DFT results

Crystal & Symmetry & Case & Functional & Remark & Result \\
\hline
La$_3$Mn$_2$Sb$_3$O$_{14}$ & R$\bar{3}$m, #166 & gallium substituting for manganese (8-fold site), 1 in 4 & PBE0 & - & theoretical energy gap between occupied and unoccupied states 1.216 eV; net spin magnetic moment per cell 16 Bohr magnetons; largest local spin magnetic moment μ$_{spin}$ 4.450 Bohr magnetons \\
Sc$_4$RuZn intermetallic & P4/mmm, #123 & - & HISS & - & theoretical energy gap between occupied and unoccupied states 0.000 eV \\
Cu2ZnGeTe4 & I-42m & Ti substituting for Zn, 1 in 4 & HSE & - & theoretical energy gap between occupied and unoccupied states 0.000 eV; net spin magnetic moment per cell 0.000 Bohr magnetons; largest local spin magnetic moment μ$_{spin}$ 0.002 Bohr magnetons \\
GaB$_2$P$_3$ & Cm, #8 & tin substituting for phosphorus (site 2 of 6), 1 in 12 & r2SCAN+D3(BJ) & - & theoretical energy gap between occupied and unoccupied states 0.000 eV \\
modified spinel magnesium orthosilicate & - & antimony substituting for silicon, 1 in 4 & M08-SO & - & theoretical energy gap between occupied and unoccupied states 4.213 eV; net spin magnetic moment per cell 1 Bohr magnetons; largest local spin magnetic moment μ$_{spin}$ 0.389 Bohr magnetons \\
Bi$_2$Al$_4$O$_9$ (bismuth aluminum oxide) & Pbam, #55 & cadmium substituting for aluminum (6-fold site), 1 in 8 & WC & - & theoretical energy gap between occupied and unoccupied states 0.000 eV \\
Na$_2$AgTlF$_6$ (sodium silver thallium fluoride) & R3, #146 & - & DD-RSH-CAM & - & theoretical energy gap between occupied and unoccupied states 5.831 eV \\
InGaO$_3$ II & - & copper substituting for gallium, 1 in 6 & HSE & - & theoretical energy gap between occupied and unoccupied states 2.267 eV \\
cubic magnesium germanide & - & - & GAM & - & theoretical energy gap between occupied and unoccupied states 0.000 eV \\
Ga$_7$As$_3$Sb$_4$ & Cm, #8 & neutral antimony on the gallium site (site 4 of 7), 42-atom cell & r2SCAN+D3(BJ) & - & theoretical energy gap between occupied and unoccupied states 0.000 eV \\
In$_2$GaAs$_2$Sb & Pmm2, #25 & neutral arsenic vacancy (site 1 of 4), 24-atom cell & mBEEF & - & theoretical energy gap between occupied and unoccupied states 0.000 eV \\
carbon & R$\bar{3}$m, #166 & substitutional silicon impurity (site 1 of 2), 1 in 64 & HSE & doubtful & theoretical energy gap between occupied and unoccupied states 0.124 eV \\
willemite (zinc silicate) & - & gold substituting for zinc (site 1 of 2), 1 in 12 & DD-RSH-CAM & - & theoretical energy gap between occupied and unoccupied states 4.210 eV; net spin magnetic moment per cell 1 Bohr magnetons; largest local spin magnetic moment μ$_{spin}$ 0.512 Bohr magnetons \\
AgCuGa2Se2Te2 & C2 & I substituting for Te, 1 in 10 & AM05 & - & theoretical energy gap between occupied and unoccupied states 0.000 eV \\
laitakarite (Bi4Se3) & R-3m & In substituting for Bi (6-fold site), 1 in 16 & HSE12s & - & theoretical energy gap between occupied and unoccupied states 0.000 eV \\
Cu2SiTe3 & Fdd2 & Ge substituting for Si, 1 in 4 & r²SCAN & - & theoretical energy gap between occupied and unoccupied states 0.027 eV \\